formula  case  theory  remark  result
SiHI2 adsorbed on Si-terminated MnP-type RhSi(011) (axes b < a < c) precovered with 4.4 PF3 per nm²  supercell area of 1.58 nm²  r2SCAN+rVV10//rev-vdW-DF2  the same calculation in rev-vdW-DF2 missed its lab check on clean surfaces  energy of formation from HI(g), SiH$_{4}$(g) and H$_{2}$(g) -1.84 eV
β-PbF$_{2}$ (111) surface  reaction Pb* + 2 F* + 2 H(Me2amd)(g) → Pb vacancy + Pb(Me2amd)2(g) + 2 HF(g) (Me2amd = N,N'-dimethylacetamidinate) at a top Pb atom (originally bonded to 7 F), 1.35 nm² supercell  HSE06-D3(BJ)//r2SCAN+rVV10  r2SCAN+rVV10 missed its lab check on which materials etch; may include a rearrangement of the surface; the vacancy's form may be peculiar to r2SCAN+rVV10  overall energy of reaction per atom etched 3.58 eV
cyclo[C(CH$_{3}$)(SiCl$_{3}$)CHCHCHCH]/HfSi(210) (Si termination, b < c < a)  -  detailed balance with unit sticking on r2SCAN+rVV10//rev-vdW-DF2  the same calculation in rev-vdW-DF2 missed its lab check on binding energies  base-10 logarithm of the desorption rate constant in s⁻¹ at 200 °C 5.6; base-10 logarithm of the desorption rate constant in s⁻¹ at 300 °C 7.9; base-10 logarithm of the desorption rate constant in s⁻¹ at 400 °C 9.5
elementary step C$_{2}$H$_{5}$* + * → CH$_{3}$* + CH$_{2}$* on Ir(100)  -  optB88-vdW//rev-vdW-DF2  not checked against measurements  reaction energy at infinite separation of the adsorbed species -0.11 eV
a-GaZnO (Ga:Zn = 1:5)  O atom (bonded to 4 Zn; 3.43 Å from the defect) at an O vacancy holding two H (charge +2; as one H on metal and a hydroxyl; the missing O was bonded to 2 Ga and 1 Zn; nearest metals Ga at 1.7 Å, Zn at 2.0 Å, Ga at 2.9 Å, Zn at 3.0 Å and Ga at 3.3 Å)  DFT (r2SCAN)  such values missed their lab check; a learned potential made the glass  ¹⁷O quadrupolar coupling constant C_Q 1.97 MHz; asymmetry η$_{Q}$ of the quadrupole coupling tensor 0.71
(001)-oriented monoclinic HfO$_{2}$ on amorphous SiO$_{2}$  Hf atom (bonded to 5 O at 1.96 to 2.40 Å; 1.8 Å from the defect's centre; 1.3 Å into the monoclinic HfO2 from the interface) at an O vacancy (charge -2; 2.5 Å into the monoclinic HfO2 from the interface) in a stack  PBEsol ΔSCF on HSE06 geometries  atoms' shifts narrowly missed their lab check; one small model of the interface; the frozen core made Hf's shifts 21% too large in test molecules  Hf 4f core-level shift relative to the same atom in the defect-free structure -2.15 eV; Hf 4f binding-energy shift excluding final-state screening, vs. the same atom with no defect -1.37 eV; ΔE$_{B}$^final(Hf 4f), screening term only, vs. the same atom without the defect -0.78 eV
initially clean Mo(100) with 5.1 S atoms added per nm²  recoil ejection of Mo from the surface, outward kick perpendicular to the surface on the Mo atom (9 Mo-Mo plus 2 Mo-S surface bonds, 1.06 Å below the top atom), 0.79 nm² supercell at 0 K  r2SCAN molecular dynamics  not checked against measurements  outward kinetic energy of escaped molybdenum (estimated, 7.681 eV recoil) 0.21 eV; outward kinetic energy of escaped molybdenum (estimated, 8.176 eV recoil) 0.64 eV; outward kinetic energy of escaped molybdenum (estimated, 9.308 eV recoil) 1.69 eV
CCHCHCHO* + O* → CCHCHCO* + OH* on Pt(111)  -  RPBE//rev-vdW-DF2  -  activation energy relative to the separately adsorbed reactants 0.97 eV